Simulation summary

Within LAK on r2SCAN geometries, an O atom (bonded to 3 In and 1 Zn; 3.19 Å from the defect) at an O vacancy holding one H (charge +1; as H on metal; the missing O was bonded to 3 In; nearest metals In at 2.1 Å, In at 2.3 Å, In at 2.4 Å, Zn at 3.1 Å and In at 3.8 Å) in amorphous indium zinc oxide with an atomic In:Zn ratio of 5:1 (remark: such values missed their lab check; a learned potential made the glass; the sign means little, as η is near 1) is found to have a ¹⁷O quadrupolar coupling constant C_Q of 0.98 MHz. Within hybrid DFT (HSE06), niobium replacing gallium (NbGa) in GaN (charge 0, spin 1, about C3v symmetry, nucleus: Nb with 4 N at 2.06 to 2.16 Å, part of the defect and with the most spin) is found to have a N↑ − N↓ in the atom's Voronoi cell of 1.508 electrons, a s contribution to the site's PAW-sphere spin magnetisation of 0.012 electrons, a PAW-sphere p spin population of the atom of 0.008 electrons and an atomic d spin population ρd (PAW sphere) of 1.411 electrons. Within rev-vdW-DF2 with HSE06 band edges, interstitial N in InAlP2 in P-4m2 (with the pure elements as reservoirs) (remark: a lower state may be missing; not checked against measurements) is found to have a formation energy with the Fermi level at midgap of 1.53 eV and an energetically most favorable charge state, Fermi level halfway between VBM and CBM of -1 e. Within r2SCAN+rVV10 on rescaled rev-vdW-DF2 geometries, H in place of one Ni atom in the top plane of the Ni-terminated δ-Ni2Si(100) surface (axes b < a < c, H sits at the side of the vacancy, whose formation is included) (remark: the same calculation in rev-vdW-DF2 missed its lab check on pure metals; the clean slab may be magnetic) is found to have a replacement energy of Ni by H, with ½ H2(g) as the H source and ferromagnetic solid Ni as the Ni reservoir of 0.19 eV. self-trapped holes (a peroxide at charge +2) in amorphous Ga-Zn oxide (Ga:Zn = 1:2) (within a few Å of an O site at the valence band maximum, originally coordinated to four Zn atoms at 1.94, 1.95, 1.99 and 2.04 Å) was studied in HISS (remark: a learned potential made the glass; not checked against measurements, and a related check on crystals missed; a single hole may be bound too weakly; one site in one model), where its E_CBM - E(2+/1+) equals 2.49 eV, its E_CBM - E(1+/0) equals 3.19 eV, its E(2+/1+) - E_VBM equals 1.17 eV and its E(1+/0) - E_VBM equals 0.47 eV. Within a mean-field microkinetic model on rev-vdW-DF2 (worse than guessing on published processes), thermal ALD of rhodium on (100)-oriented rhodium by consecutive exposures to Rh(C2H4)2(acetylacetonate), O2 and H2 (doses: 10 Pa for 2 s then 100 Pa for 10 s then 100 Pa for 10 s, with 5 s purges, acac: acetylacetonate) (remark: this model missed its lab check; the model has no sink for the precursor's carbon, so any that stays limits growth; saturation is unsure, as dense layers rebuild the surface; the precursor may go on decomposing, so the real window may end far lower; the film may be impure) is found to have a low-temperature edge of the ALD window for temperatures scanned from 50 to 400 °C of 75 °C. The etch step (*Si)GeBr3 + Br2(g) → *SiBr + GeBr4(g) (Br2 breaking the last Ge-Si back bond) on Si(111), with one H on each top Si atom (1.15 nm² cell) was studied in RPBE//r2SCAN+rVV10 (remark: not checked against measurements), where its pre-reaction adsorption energy (negative = favorable) equals 0.14 eV and its reaction energy ΔEr (free reactants → free products) equals -2.20 eV. Within r2SCAN+rVV10//rev-vdW-DF2, MoH2Cp2 adsorbed on Mo(321) precovered with 6.6 CO per nm² (simulation cell of 1.67 nm² in the surface plane) (remark: the same calculation in rev-vdW-DF2 missed its lab check on clean surfaces; an adsorbate's ring lies on the surface, and has nearly left its metal; it may split as it lands) is found to have an E_ads − E_ads(clean surface), positive if weaker of 1.37 eV. Ru(CH3CH(CH2)CH3)F4(ad) → RuF4(ad) + CH3CH(CH2)CH3(ad) on RuAl(110) (Al/Ru termination) was studied in optB88-vdW//rev-vdW-DF2 (remark: the same calculation in rev-vdW-DF2 missed its lab check), where its energy barrier for the surface reaction from the adsorbed initial state equals 1.71 eV. a vacuum-separated Hf0.5Zr0.5O2 (101) slab containing 8 cation planes and constructed from the non-centrosymmetric orthorhombic structure (space group Pca2_1) (P ∥ c, alternating Hf/Zr planes, ε_biaxial = -3%, clean) was studied in PBEsol on r2SCAN+rVV10 geometries (remark: not checked against measurements), where its energy of the bulk counterpart under the same strain above the strain-free bulk P21/c phase equals 124.4 meV per cation. Within DLPNO-CCSD(T)/CBS//B3LYP-D4 plus ωB97M-V/SMD solvation, the aqueous cleavage of the Ge-Si bond of GeH3-SiH3 (a cluster model of SiGe) by HF with H3O⁺ (3 further explicit waters, etchant at 1 mol/L, its parts already together, direct path with no adduct) (remark: this method missed its lab check; ωB97M-V's barriers for Ge and SiGe are far above those from measured etch rates) is found to have a Gibbs free energy barrier at 25 °C (largest rise from the reactants or any preceding minimum) of 206.1 kJ/mol and a base-10 logarithm of the per-bond Eyring rate in s⁻¹ at 25 °C and a pre-associated etchant concentration of 1 mol L⁻¹ of -23.3. the P6₃mc phase of ZnO with 1.39% of its zinc atoms replaced by vanadium (5.9×10²⁰ cm⁻³) (neutral dopants arranged periodically, fixed undoped r2SCAN cell, without spin-orbit interaction) was studied in DFT (r2SCAN) (remark: not checked against measurements), where its EF − EC (rigid-band approximation, undoped host at the same electron concentration) equals 0.869 eV and its D(EF) for rigid bands of the pure host at matched electron density equals 1.4e+21 per eV per cm³. A surface Hf atom (bonded to 6 O, and to C of the adsorbate; 0.8 Å below the adsorbate-free surface's top heavy atom) beside intact adsorbed AlMe3 on bare monoclinic-phase HfO2 (-111) substrate (coverage = 0.76/nm2) was studied in r2SCAN ΔSCF on r2SCAN+rVV10 geometries (remark: its lab check passed, but had no case like this; its calibration, in a metal, may not carry over; less sure for a transition metal in a compound), where its Hf 4f7/2 BE (vs. E_vac of the adsorbate-free surface, one-point calibration to experiment) equals 21.60 eV. the homogeneous gas reaction in which CoCl2 oxidatively adds CH3CH2I to afford Co(C2H5)Cl2I was studied in ωB97M-V//ωB97X-D3(BJ) (remark: this method missed its lab check on transition metals' reaction enthalpies; spin-contaminated; a ground state's spin is unsure), where its ΔrH(298 K) equals 95.0 kJ/mol, its ΔG of reaction at 100 °C and 1 bar equals 145.7 kJ/mol, its ΔG of reaction at 200 °C and 1 bar equals 159.6 kJ/mol, its ΔG of reaction at 300 °C and 1 bar equals 173.4 kJ/mol and its ΔG of reaction at 400 °C and 1 bar equals 187.0 kJ/mol. Within DFT (r2SCAN), interstitial H next to interstitial O in hexagonal La2O3 in P-3m1 (charge +1, at a 6-fold site of O, C1 symmetry, local vibrational mode: the 3rd highest of 4, mainly a stretch of O-O) is found to have a fraction of the mode's kinetic energy on one O atom 1.46 Å from the defect O atom of 0.51, a kinetic energy distribution (KED) fraction for the O atom in the defect of 0.49 and an angle between the c axis and the displacement of the defect O atom of 59 deg. Within RPBE on r2SCAN geometries, Zn on Ir's site in IrO2 in P42/mnm (rich limits set by the pure elements or spontaneous vacancies, ignoring other compounds) (remark: not checked against measurements) is found to have a Zn impurity formation energy in the Ir-rich limit, referenced to bulk Zn of -1.20 eV and a Zn impurity formation energy in the O-rich limit, referenced to bulk Zn of -3.02 eV. A Zn atom (neighbours O at 1.86, 2.02, 2.16 and 2.18 Å; nearest metal Zn at 2.87 Å; 2.42 Å from the defect) at an O vacancy (charge +2; the missing O was bonded to 1 Ga and 2 Zn; nearest metals Zn at 1.9 Å, Ga at 2.4 Å, Zn at 2.4 Å, Ga at 2.7 Å and Zn at 2.8 Å) in amorphous gallium zinc oxide with an atomic Ga:Zn ratio of 1:1 was studied in DFT (r2SCAN) (remark: such values missed their lab check; a learned potential made the glass; the sign means little, as η is near 1), where its ⁶⁷Zn C_Q equals 38.8 MHz and its quadrupolar asymmetry equals 0.91. the reaction CoH(PF3)4(g) + 2 SiHCl3(g) + 3/2 H2(g) → CoSi2(s) + 4 PF3(g) + 6 HCl(g) was studied in optB88-vdW//rev-vdW-DF2 (remark: this method missed its lab check, putting depositions too far uphill), where its ΔE_rxn (electronic) equals 5.56 eV, its reaction free energy ΔG(T = 200 °C, pi = 1 bar for each gas) equals 1.33 eV, its reaction free energy ΔG(T = 300 °C, pi = 1 bar for each gas) equals 0.52 eV and its reaction free energy ΔG(T = 400 °C, pi = 1 bar for each gas) equals -0.29 eV. the aqueous oxidation of the Ge-Si bond of GeH2(OH)-SiH3 (a cluster model of SiGe) by H2O2 with HCl (3 further explicit waters, etchant at 1 mol/L, its parts already together, multistep oxidation) was studied in LC-ωPBE-D3(BJ)/SMD//B3LYP-D4 (remark: this method missed its lab check; the change with temperature is unreliable; ωB97M-V's barriers for Ge and SiGe are far above those from measured etch rates), where its base-10 logarithm of the per-bond Eyring rate in s⁻¹ at 80 °C and a pre-associated etchant concentration of 1 mol L⁻¹ equals -6.7. Antimony at an interstitial site (Sb_i) in cubic ZrN in Fm-3m was studied in RPBE on r2SCAN geometries (remark: not checked against measurements; it pushes an atom of N off its site), where its E_sol(Sb) vs. bulk Sb equals 11.47 eV. Al(CH3)2 on Al/Ni-terminated NiAl(110) with 5.3 preadsorbed CH3 per nm² (simulation cell of 0.94 nm² in the surface plane) was studied in RPBE//rev-vdW-DF2 (remark: the same calculation in rev-vdW-DF2 missed its lab check on clean surfaces), where its formation energy w.r.t. Al(s) + CH4(g) + H2(g) equals 1.01 eV and its E_ads − E_ads(clean surface), positive if weaker equals 0.19 eV. Within PBEsol ΔSCF on r2SCAN+rVV10 geometries, a surface Al atom (bonded to 3 N, and to C of the adsorbate; level with the adsorbate-free surface's top heavy atom) beside intact adsorbed CF2 on clean (10-10) surface of AlN (coverage = 1.08/nm2) (remark: its lab check passed, but had no case like this; its calibration, in a metal, may not carry over; at best metastable, as a reacted form is lower) is found to have an Al 2p3/2 BE (vs. E_vac of the adsorbate-free surface, one-point calibration to experiment) of 77.48 eV. Within PBEsol + transition-state theory with r2SCAN vibrations, a molybdenum-site vacancy (VMo) in tetragonal MoSi2 in I4/mmm (remark: the same calculation in r2SCAN missed its lab check on diffusion in compounds; a lower path may exist; uses lower magnetic states in which it wasn't relaxed; an unusually large prefactor, for which the harmonic approximation is untested) is found to have a log10(D_defect,c / cm² s⁻¹) at 300 °C of -61.1. SiH3SiH2SiH2 adsorbed on Si-terminated IrSi(011) (axes b < a < c) precovered with 4.4 PF3 per nm² (simulation cell of 1.57 nm² in the surface plane) was studied in r2SCAN+rVV10//rev-vdW-DF2 (remark: the same calculation in rev-vdW-DF2 missed its lab check on clean surfaces), where its formation energy with SiH4(g) and H2(g) as reference states equals -1.03 eV. An ordered monolayer of the alcohol C12H26O (R-OH → RO* + H*, R = dodecyl, H* on a surface anion) on bare rutile SnO2(110) (2.33 molecules per nm², 1 per cell) was studied in BEEF-vdW on rev-vdW-DF2 geometries (remark: not checked against measurements; sensitive to the slab's thickness), where its energy of reaction per attached molecule starting from the unfunctionalised substrate and the gas (negative if downhill) equals -2.22 eV. A surface O atom (bonded to H, and to Si of the adsorbate; accepting an H bond from O, donating an H bond to O; 0.3 Å above the adsorbate-free surface's top heavy atom) beside reacted SiH2Cl2 (split into ClH3OSi (with OH from the slab, with no bond to the surface) and Cl (on Al)) on hydroxylated α-Al2O3(0001) surface with 5.1 terminal and 5.1 bridging OH groups per nm² (coverage = 0.73/nm2) was studied in r2SCAN+rVV10 (remark: other products may be lower), where its bonded O–H distance equals 1.01 Å, its substrate–adsorbate bond distance d(O–Si) equals 1.64 Å, its H-to-acceptor distance in the hydrogen bond received from oxygen equals 1.68 Å and its length of the hydrogen bond donated to oxygen, measured between H and the acceptor equals 1.56 Å. Within r2SCAN+rVV10, a Ti atom (bonded to 4 I, and to 3 Si and 4 Ni of the surface) of intact adsorbed TiI4 on clean NiSi(010) (Pnma setting, b the shortest axis) (coverage = 0.89/nm2) (remark: the thin slab distorts; the surface is metastable, as it has a lower form; partly dissociated, with a bond stretched by over 18%; at best metastable, as a reacted form is lower) is found to have a vertical position with respect to the top non-H surface atom prior to adsorption of 1.3 Å. The etch step (*C)2(*CH)CH + HCl(g) → (*C)2CHCl + *CH2 (HCl breaking the C-C dimer bond) on C(100)-(2×1) diamond surface bearing two H per surface dimer, one on each atom (periodic slab with a lateral area of 1.01 nm²) was studied in RPBE//r2SCAN+rVV10 (remark: r2SCAN+rVV10 missed its lab check on barriers; a higher saddle may lie on the way; the saddle covers only a later part of the step), where its activation energy Ea with respect to the adsorbed reactant state equals 2.27 eV, its barrier height relative to the separated reactants equals 2.33 eV and its overall forward barrier (maximum energy rise between any two states in reaction order) equals 2.33 eV. An In atom (bonded to 5 O at 2.04 to 2.22 Å) in amorphous In-Ga-Zn oxide (In:Ga:Zn = 4:1:1) (defect-free, quenched sample 5) was studied in r2SCAN with semicore states (remark: such values missed their lab check, which had only other elements; a learned potential made the glass), where its quadrupole coupling constant C_Q of ¹¹⁵In equals 264 MHz. An ordered monolayer of the thiol C6H6S (R-SH → RS* + ½ H2, R = phenyl) on bare Ir(111) (4.49 molecules per nm², 2 per cell) was studied in BEEF-vdW on rev-vdW-DF2 geometries (remark: not checked against measurements), where its substrate work function before coating equals 5.72 eV. A C atom (in C6H12NSi2; bonded to H and Si, and to 3 Ti of the surface; one of 3 alike) of reacted SiMe3(NHSiMe3) (split into C6H12NSi2 (on Ti) and 7 × H (on Ti)) on pristine titanium (0001) substrate (coverage = 0.84/nm2) was studied in r2SCAN ΔSCF on r2SCAN+rVV10 geometries (remark: not checked against measurements; other products may be lower), where its core-level C 1s binding-energy shift (relative to C bonded to 3 H and Si in gaseous SiMe3(NHSiMe3), after adding the adsorbate-free surface's work function) equals -2.79 eV, its initial-state part of the C 1s shift (relative to C bonded to 3 H and Si in gaseous SiMe3(NHSiMe3), after adding the adsorbate-free surface's work function) equals 0.88 eV and its final-state (screening) part of the C 1s shift (relative to C bonded to 3 H and Si in gaseous SiMe3(NHSiMe3), after adding the adsorbate-free surface's work function) equals -3.67 eV. An O atom (bonded to 1 In and 2 Ga at 1.85 to 2.48 Å) in amorphous indium gallium oxide with an atomic In:Ga ratio of 1:5 (defect-free quenched configuration #6) was studied in r2SCAN with semicore states (remark: such values missed their lab check; a learned potential made the glass), where its ¹⁷O quadrupolar coupling constant C_Q equals 4.57 MHz.